Calculated properties

formula & case & method & remark & reaction energy per added molecule (on going from 3.58 to 4.09 per nm², negative if favourable) [eV] \\
\hline
bare Mo(110) surface & ordered monolayer of the phosphonic acid C11H25O3P (R-PO(OH)2 → RPO3H* + ½ H2, R = undecyl) & optB88-vdW on rev-vdW-DF2 geometries & not checked against measurements; a small difference, which magnifies errors & -4.5 \\